orthorhombic MgGe2O5 in Cmcm by Boltzmann equation in r²SCAN → relative coherence contribution to the lattice thermal conductivity at 300 K (BTE, r2SCAN) 9.97 %, ratio of maximum to minimum directional lattice thermal conductivity at 300 K from the Boltzmann transport equation with the r2SCAN functional 1.13, κ_lat along the lowest-conductivity axis (T = 300 K, BTE, r²SCAN) 6.21 W m-1 K-1, r2SCAN Boltzmann-equation mean phonon linewidth relative to frequency at 300 K 3.89 %, direction-averaged lattice contribution to the thermal conductivity at 300 K from Boltzmann transport theory at the r2SCAN level 6.70 W m-1 K-1, isotropically averaged lattice contribution to the thermal conductivity for a crystallite size of 20 nm at 300 K (DFT, r2SCAN) 3.03 W m-1 K-1
monoclinic CeVO4F in C2/m, temperature: 300 by Boltzmann equation in PBEsol → phonon ⟨Γ/ω⟩ at 300 K (PBEsol, BTE) 9.32 %